Formula; Symmetry; Functional; Result
monoclinic HfSiP2N6; C2/c, No. 15; r²SCAN; E_f -1.03 eV/atom
PtI3; C2/c; r²SCAN+rVV10; magnetic moment 0.00 μB/atom